First-principles data

diamond cubic Si (Fd-3m)
functional: OFR2
a: 5.429 Å
lab value: a = 5.43 Å (diamond, 300 K)

TaCl3 (C2/m)
functional: DFT-LDA
a: 5.986 Å
lattice parameter b: 9.597 Å
c-axis lattice parameter: 6.208 Å
angle between the a and c axes: 105.96 °